First-principles data

Compound & Symmetry & Case & Functional & Result \\
\hline
Sc$_{5}$Rh$_{2}$Ga$_{5}$ & Immm, No. 71 & - & r2SCAN & enthalpy of formation -0.80 eV atom⁻¹ \\
CaPd3P & P4/nmm & (001) surface & the study of adsorption in the RPA (on RPBE's orbitals and structures) & energy of on-top CO relative to the most favourable alternative site in the random-phase approximation -0.51 eV \\